Simulation summary

[r2SCAN] a regular Ge-Ge bond with added H near the interface of GeO2 on Ge(001) (model 2), 0.0 Å into the Ge from interface 1 (remark: one site in one model; one charge is only metastable; the passivant doesn't stay bonded at the defect; the same calculation in HSE06 missed its lab check): energy of the +1/0 charge transition level above the valence-band maximum of germanium = 1.41 eV, energy of the +1/-1 charge transition level above the valence-band maximum of germanium = 0.68 eV